1. 4H-silicon carbide, silicon-site gallium next to carbon-site sulfur (Ga_Si–S_C), charge-state-specific ground-state geometry: DD-r2SCAN (remark: not checked against measurements) relaxation volume for q = +1, EF at the VBM 13.1 Å^3, charge-state +1 relaxation volume, Fermi level pinned to the conduction band edge 13.5 Å^3, dE_f/dε_∥ ((001) biaxial strain, tension positive, charge state +1, EF = E_VBM) -379 meV/%, strain derivative of the defect formation energy for uniaxial stress along [100] (tensile strain positive), charge state +1, EF at the VBM, minimum over defect orientations -165 meV/%, max. dE_f/dε over orientations (uniaxial stress ∥ [100], tensile ε > 0, q = +1, EF = E_VBM) -144 meV/%